Simulation summary

crystal; symmetry; case; functional; remark; result; measured
wurtzite CdS; P63mc, no. 186; -; HSE06@PBE; -; theoretical minimum vertical band gap 1.987 eV; band gap = 2.42 eV (bulk)
Ga5AlAs6; P3m1, no. 156; -; DFT (PBEsol); -; ΔE_f -0.3 eV/atom; -
AlN; P-6m2, no. 187; -; DFT (PBEsol); doubtful: the gap is so narrow that the bands may be crossed or inverted; theoretical E_gap 0.1 eV; AlN (phase not stated): band gap = 6.2 eV (extrapolated to 0 K, Varshni fit)
Ga2TeSe; -; free-standing 2D crystal; r2SCAN meta-GGA; doubtful; VBM depth below vacuum 5.4 eV; -